According to PBE+D3(BJ), ordered ZnTe0.75S0.25 [Cc] (P1-type order, 42% pairs of dissimilar atoms) (remark: doubtful: it includes the strain energy of another functional's geometry) has an energy of formation of -0.45 eV per atom. According to MACE-MPA-0 (machine-learned potential), CdSnGe2O7 [C2] has an energy of formation of -1.72 eV per atom. At the SevenNet-0 (machine-learned potential) level, PtAgCu2 [C2/m] shows an energy of formation of -0.02 eV per atom. At the PBE+D3(BJ) level, ordered In0.5Ga0.25Al0.25P0.5As0.5 [P1] (remark: doubtful: it includes the strain energy of another functional's geometry) shows an energy of formation of -0.28 eV per atom. At the PBEsol level, Y3TiN4 [Pm-3m] (remark: doubtful: it includes the strain energy of another functional's geometry) shows an energy of formation of -1.98 eV per atom. According to r2SCAN+rVV10, HfNb2CN2 [P3m1] (remark: doubtful: it includes the strain energy of another functional's geometry) has an energy of formation of -1.31 eV per atom. At the SCAN level, AuCuCl2 [P3m1] (remark: doubtful: it includes the strain energy of another functional's geometry) shows an energy of formation of -0.21 eV per atom. At the r²SCAN level, PtPdNi2Ge4 [Pm] (remark: doubtful: it includes the strain energy of another functional's geometry) shows an energy of formation of -0.34 eV per atom. At the PBE level, Li2Nb2O3Se3 [R3] (remark: doubtful: it includes the strain energy of another functional's geometry) shows an energy of formation of -1.48 eV per atom. At the PBE+U level, Tl2FeCrF7 [Imma] shows an energy of formation of -2.58 eV per atom. At the PBEsol level, delta-niobium nitride shows an energy of formation of -1.21 eV per atom. In the lab, NbN (phase not stated) shows a formation enthalpy of -237.7 kJ/mol, or -1.232 eV/atom (298 K). At the PBE+D3(BJ) level, Ge3Si3N8 [C2] (remark: doubtful: it includes the strain energy of another functional's geometry) shows an energy of formation of -0.60 eV per atom.